Task: estimate the HSE result for SrW2O6 [No. 12].
Answer: calculated maximum gap around the Fermi energy 2.574 eV and calculated energy gap between occupied and unoccupied states 2.574 eV

Task: estimate the HSE result for Ni(Co) in Mn2CoB2 [No. 65] (on 1 of 6 sublattice sites).
Answer: electronic density of states near the Fermi level (within about 0.4 eV) 0.202 states/eV per atom, near-EF spin polarization 30.27 %, net spin magnetization integrated over the cell 49 Bohr magnetons and highest spin magnetic moment among all atomic sites 3.542 Bohr magnetons

Q: What does GGA-PBEsol give for the (101) face of Zr2N2O [No. 139] (d_slab = 11.3 Å)?
A: The E_surf is 1.04 J/m^2.

Q: What does GGA-PBEsol give for AuGaSe2 [No. 33] (remark: without LO-TO splitting)?
A: The top zone-centre optical mode is 258 cm^-1.

Task: estimate the r²SCAN result for Ga(Ca)⁰ in Ca2Ni2GaC [No. 71] (relative to the pure elements, supercell of 24 atoms).
Answer: E_form 2.10 eV

Task: estimate the r²SCAN result for Ir(Ti) in orthorhombic perovskite barium titanium oxide (x_Ir = 12.5%).
Answer: net spin magnetization integrated over the cell 1 Bohr magnetons and highest spin magnetic moment among all atomic sites 0.453 Bohr magnetons

Q: What does r²SCAN give for V(Te)⁰ (site 4 of 4) in Zr3SnTe8 [No. 186] (relative to the pure elements, supercell of 24 atoms) (remark: doubtful: it includes the strain energy of another functional's geometry)?
A: The E_form is 1.39 eV.

Q: What does HSE give for the (010) surface of MgCdZnS3 [Imm2] (7.9 Å film)?
A: The E_vac − E_CBM is 3.44 eV.

Task: estimate the r²SCAN result for a neutral C-on-N antisite (site 1 of 3) in Ta4WC2N3 [Cm] (30-atom cell).
Answer: electronic density of states near the Fermi level (within about 0.4 eV) 0.359 states/eV per atom

Q: What does HSE give for La substituting for Ba in BaPt4Si4 [I4/m] (1 in 4)?
A: The substitution energy E_sub is 0.01 eV.

Task: estimate the r²SCAN result for the (11-20) face of La2CoCuO6 [No. 148] (d_slab = 8.2 Å) (remark: doubtful).
Answer: ionization energy 5.56 eV

Task: estimate the vdW-DF2 result for Al2PSb [No. 31].
Answer: elastic Debye temperature θD 364.6 K

Task: estimate the vdW-DF3-opt2 result for Cr6IrRh [Pm-3] (remark: doubtful: it includes the strain energy of another functional's geometry).
Answer: Cr3Ir–Cr3Rh mixing energy (Pm-3n endmembers as reference) -0.736 meV/atom

Task: estimate the r²SCAN result for Pb(In) in Ni2AuIn2 [No. 127] (on 1 of 12 sublattice sites).
Answer: lattice parameter along the a axis 6.918 Å, cell length c 3.373 Å, average nearest-neighbor distance at the 6-coordinate dopant site 2.648 Å and relative variation of the volume per atom 0.840 %

Q: What does GGA-PBEsol give for Y3MnAl3Si2 [No. 189] (remark: not the ground state)?
A: The lattice parameter along the a axis is 6.824 Å, the cell length c is 4.171 Å, the ρ is 4.529 g/cm³, the mean distance to the closest neighbouring atom is 2.705 Å and the average distance d_avg from Si to the 9 nearest atoms is 2.844 Å.

Q: What does SOGGA give for the (100) surface of NpNi2Ge2 [I4/mmm] (4.0 Å film) (remark: not the ground state)?
A: The net magnetization is 0.79 μ_B/atom.

Q: What does HSE give for InGa6AlN8 [No. 216]?
A: The calculated maximum gap around the Fermi energy is 2.717 eV and the calculated energy gap between occupied and unoccupied states is 2.717 eV.

Q: What does HSE give for V(Si)⁰ (site 5 of 5) in gamma-Ni31Si12 (43 atoms per supercell)?
A: The electronic density of states near the Fermi level (within about 0.4 eV) is 0.412 states/eV per atom.

Q: What does HSE give for BaSrBi2O6 [No. 8]?
A: The average distance d_avg from Ba to the 5 nearest atoms is 2.745 Å and the average distance d_avg from Sr to the 5 nearest atoms is 2.599 Å.

Q: What does EV93 give for BaY2Ag3 [P4/mmm]?
A: The electronic density of states near the Fermi level (within about 0.2 eV) is 0.746 states/eV per atom.

Q: What does r²SCAN+SOC give for Ga substituting for Ge (site 1 of 8) in TaNb2MoGe8 [Pm] (1 in 16)?
A: The electronic density of states near the Fermi level (within about 0.4 eV) is 0.487 states/eV per atom.

Q: What does HISS give for Sc3Cu6Ga5 [C2/m]?
A: The electronic density of states near the Fermi level (within about 0.4 eV) is 0.362 states/eV per atom.

Q: What does r²SCAN give for Cd2STe [I-42d]?
A: The volume is 30.0 Å³ per atom.

Task: estimate the r²SCAN result for Co substituting for In in TlSe-type InGaTe2 [I4/mcm] (1 in 8) (remark: doubtful: the moment doesn't fit the electron count, so bands are partly filled on this k-mesh).
Answer: calculated maximum gap around the Fermi energy 0.200 eV